Formula	System	Method	Remark	Result
α-cristobalite SiO₂(101) with 4.9 × 10¹⁴ Si-CH₃ cm⁻²	etch step (*O)3Si(CH3) + HF(g) + H2O(g) → (*O)3SiF + CH4(g) + H2O(g) (HF replacing CH3, with H2O as the proton's relay), 1.63 nm² slab model	transition-state theory on r²SCAN+rVV10	this method missed its lab check on barriers	decadic logarithm of the barrier-crossing rate constant in s⁻¹ from the adsorbed state at 25 °C -20.5; decadic logarithm of the barrier-crossing rate constant in s⁻¹ from the adsorbed state at 250 °C -7.0; decadic logarithm of the barrier-crossing rate constant in s⁻¹ from the adsorbed state at 600 °C 0.1
bare InP(110)	reaction H2O → OH* + H* (dissociative adsorption), 1.47 nm² cell	transition-state theory on r²SCAN+rVV10	this method missed its lab check on barriers	log k (base 10, s⁻¹) referenced to the adsorbed state, T = 400 °C 2.8
amorphous Si₃N₄ with surface concentrations [F] = 4.3 nm⁻² and [NH] = 4.3 nm⁻²	etch step (*N)3SiF + Cl(g) → (*N)2SiClF + *N• (Cl• breaking the Si-N back bond, from the Si side), Si site with starting neighbours F 1.58 Å, N 1.73 Å, N 1.77 Å, N 1.80 Å, the 1.80 Å bond being cleaved, cell area 1.16 nm²	transition-state theory on RPBE//r²SCAN+rVV10	r2SCAN+rVV10 missed its lab check on barriers; a barrierless path may exist; a lower path may exist; for an etchant aimed at that atom, though a free one may go elsewhere; its edge-sharing tetrahedra may be unusually reactive; one patch of a glass that a learned potential made; one site of one small amorphous model; semilocal DFT tends to lower or remove radicals' barriers; the surface is metastable, as it has a lower form	decadic logarithm of the barrier-crossing rate constant in s⁻¹ from the adsorbed state at 25 °C 8.4
clean InSb (110) facet	reaction AsH2C(CH3)3(g) → AsHC(CH3)3* + H* (dissociative adsorption; AsHC(CH3)3 goes to the In atom and H to the Sb atom) at two bonded surface atoms (bare In and bare Sb), lateral cell area of 1.80 nm²	transition-state theory on HSE06-D3(BJ)//r²SCAN+rVV10	r2SCAN+rVV10 missed its lab check on barriers	log k (base 10, s⁻¹) referenced to the adsorbed state, T = 300 °C 1.1; log k (base 10, s⁻¹) referenced to the adsorbed state, T = 400 °C 2.8; log k (base 10, s⁻¹) referenced to the adsorbed state, T = 500 °C 4.1
clean Si(111)-2×2 with adatoms	reaction GeH3C4H9(g) → GeH2C4H9* + H* (dissociative adsorption; GeH2C4H9 goes to the Si adatom and H to the Si rest atom) at an adatom and the nearest rest atom (bare Si and bare Si), 1.54 nm² cell	transition-state theory on rev-vdW-DF2//r²SCAN+rVV10	r2SCAN+rVV10 missed its lab check on barriers; a barrierless path may exist; a lower path may exist	log k (base 10, s⁻¹) referenced to the adsorbed state, T = 400 °C 7.5; log k (base 10, s⁻¹) referenced to the adsorbed state, T = 600 °C 8.7; log k (base 10, s⁻¹) referenced to the adsorbed state, T = 800 °C 9.4; log k (base 10, s⁻¹) referenced to the adsorbed state, T = 1000 °C 9.9
bare monoclinic HfO₂(1̄11)	reaction TaCl5 → TaCl4* + Cl* (dissociative adsorption), lateral cell size 1.31 nm²	transition-state theory on r²SCAN+rVV10	this method missed its lab check on barriers	decadic logarithm of the unimolecular rate constant (s⁻¹) for reaction of the adsorbed complex at 100 °C 5.6; decadic logarithm of the unimolecular rate constant (s⁻¹) for reaction of the adsorbed complex at 200 °C 7.1; decadic logarithm of the unimolecular rate constant (s⁻¹) for reaction of the adsorbed complex at 300 °C 8.0; decadic logarithm of the unimolecular rate constant (s⁻¹) for reaction of the adsorbed complex at 400 °C 8.7
H/Ge(110) at a coverage of one H on every top-layer Ge atom	etch step (*Ge)Ge(OH)3 + H2O(g) + NH3(g) → *GeH + Ge(OH)4(g) + NH3(g) (H2O breaking the last Ge-Ge back bond, with NH3 as the proton's relay; once the site has reacted with 2 H2O), 1.36 nm² slab model	transition-state theory on RPBE//r²SCAN+rVV10	r2SCAN+rVV10 missed its lab check on barriers; this method's largest rise lies between other states	decadic logarithm of the barrier-crossing rate constant in s⁻¹ from the adsorbed state at 25 °C -5.0; decadic logarithm of the barrier-crossing rate constant in s⁻¹ from the adsorbed state at 250 °C 2.4; decadic logarithm of the barrier-crossing rate constant in s⁻¹ from the adsorbed state at 600 °C 6.3
bare InAs(110)	reaction MeOH → OMe* + H* (dissociative adsorption), 1.57 nm² cell	transition-state theory on rev-vdW-DF2//r²SCAN+rVV10	r2SCAN+rVV10 missed its lab check on barriers	log k (base 10, s⁻¹) referenced to the adsorbed state, T = 300 °C 1.3; log k (base 10, s⁻¹) referenced to the adsorbed state, T = 400 °C 3.0
TiN(111) with a full monolayer of NH in the next-layer N positions	reaction N-Ti(C5H5)(NMe2)2* + NH3 → N-Ti(C5H5)(NH2)(NMe2)* + HNMe2 (co-reactant's ligand exchange; following N-H* + TiCp(NMe2)3 → N-Ti(C5H5)(NMe2)2* + HNMe2; the grafted Ti is bonded to one N of the surface), lateral cell area of 0.93 nm²	transition-state theory on rev-vdW-DF2//r²SCAN+rVV10	r2SCAN+rVV10 missed its lab check on barriers; a higher saddle may lie on the way	log k (base 10, s⁻¹) referenced to the adsorbed state, T = 300 °C 1.9; log k (base 10, s⁻¹) referenced to the adsorbed state, T = 400 °C 3.3
(010) surface of fluorinated β-Ga₂O₃, 11.6 F atoms/nm²	ligand transfer F* + CH3OH → OCH3* + HF, which hands OCH3 to a top Ga atom (originally bonded to 3 F and 2 O), A = 1.37 nm² per surface cell	transition-state theory on r²SCAN+rVV10	this method missed its lab check on barriers; the products lie above the transition state; the surface is metastable, as it has a lower form	common logarithm of the elementary-step rate constant in s⁻¹ at 150 °C, referenced to the adsorbed state -0.2; common logarithm of the elementary-step rate constant in s⁻¹ at 250 °C, referenced to the adsorbed state 2.4; common logarithm of the elementary-step rate constant in s⁻¹ at 350 °C, referenced to the adsorbed state 4.2
H/Si₀.₅Ge₀.₅(100)-(2×1) at a coverage of one H on each dimer atom	etch step (*Ge)(*Si)(*SiH)Ge(OH) + H2O(g) + H2O(g) → (*Si)(*SiH)Ge(OH)2 + *GeH + H2O(g) (H2O breaking the Ge-Ge back bond, with a second H2O as the proton's relay), at the Ge initially bonded to O (1.81 Å), Si (2.40 Å), Si (2.47 Å) and Ge (2.45 Å), breaking its 2.45 Å bond, 1.22 nm² cell	transition-state theory on rev-vdW-DF2//r²SCAN+rVV10	r2SCAN+rVV10 missed its lab check on barriers; one random arrangement of the alloy	decadic logarithm of the barrier-crossing rate constant in s⁻¹ from the adsorbed state at 25 °C -18.6; decadic logarithm of the barrier-crossing rate constant in s⁻¹ from the adsorbed state at 250 °C -5.8; decadic logarithm of the barrier-crossing rate constant in s⁻¹ from the adsorbed state at 600 °C 0.9
chlorinated α-Al₂O₃(0001) surface: 5.1 terminal Cl per nm², 5.1 bridging OH per nm²	reaction O-H* + ZrCl4 → O-ZrCl3* + HCl (first ligand exchange), lateral cell size 1.37 nm²	transition-state theory on rev-vdW-DF2//r²SCAN+rVV10	r2SCAN+rVV10 missed its lab check on barriers	decadic logarithm of the unimolecular rate constant (s⁻¹) for reaction of the adsorbed complex at 300 °C -3.7; decadic logarithm of the unimolecular rate constant (s⁻¹) for reaction of the adsorbed complex at 400 °C -1.3
clean InN (112̄0) facet	reaction Ga(C2H5)3(g) → Ga(C2H5)2* + C2H5* (dissociative adsorption; Ga(C2H5)2 goes to the N atom and C2H5 to the In atom) at two bonded surface atoms (bare In and bare N), lateral cell area of 1.40 nm²	transition-state theory on r²SCAN+rVV10	this method missed its lab check on barriers	log k (base 10, s⁻¹) referenced to the adsorbed state, T = 400 °C 10.6; log k (base 10, s⁻¹) referenced to the adsorbed state, T = 550 °C 11.0; log k (base 10, s⁻¹) referenced to the adsorbed state, T = 700 °C 11.3
otherwise clean GaP(110)	reaction H* + H* → H2(g) (recombinative desorption) at two top atoms that face each other across a trough (Ga-H and P-H), 1.25 nm² cell	transition-state theory on r²SCAN+rVV10	this method missed its lab check on barriers	common logarithm of the barrier-crossing rate coefficient in s⁻¹ at 400 °C 7.9; common logarithm of the barrier-crossing rate coefficient in s⁻¹ at 550 °C 8.9; common logarithm of the barrier-crossing rate coefficient in s⁻¹ at 700 °C 9.5
clean GaN(101̄0) with its in-plane lattice constants changed by −1.5%	reaction NH3(g) → NH2* + H* (dissociative adsorption; NH2 goes to the Ga atom and H to the N atom) at two bonded surface atoms (bare Ga and bare N), lateral cell area of 1.28 nm²	transition-state theory on HSE06-D3(BJ)//r²SCAN+rVV10	r2SCAN+rVV10 missed its lab check on barriers	log k (base 10, s⁻¹) referenced to the adsorbed state, T = 700 °C 9.2; log k (base 10, s⁻¹) referenced to the adsorbed state, T = 900 °C 10.0; log k (base 10, s⁻¹) referenced to the adsorbed state, T = 1100 °C 10.5
Ge(001)-(2×1) with no spectator adsorbates around the reaction site	reaction Cl* + H* → HCl(g) (recombinative desorption) at facing atoms of two dimer rows (Ge-Cl and Sn-H), lateral cell area of 2.56 nm²	transition-state theory on rev-vdW-DF2//r²SCAN+rVV10	r2SCAN+rVV10 missed its lab check on barriers; the products lie above the transition state	base-10 logarithm of the barrier-crossing rate constant in s⁻¹ at 300 °C 6.2; base-10 logarithm of the barrier-crossing rate constant in s⁻¹ at 400 °C 7.2; base-10 logarithm of the barrier-crossing rate constant in s⁻¹ at 500 °C 8.0
otherwise H-covered diamond(110)	reaction BH3(g) → BH2* + H* (dissociative adsorption) at two bonded surface atoms (bare C and bare C), 1.07 nm² cell	transition-state theory on ωB97M-V//r²SCAN+rVV10	r2SCAN+rVV10 missed its lab check on barriers	log k (base 10, s⁻¹) referenced to the adsorbed state, T = 900 °C 12.4; log k (base 10, s⁻¹) referenced to the adsorbed state, T = 1100 °C 12.5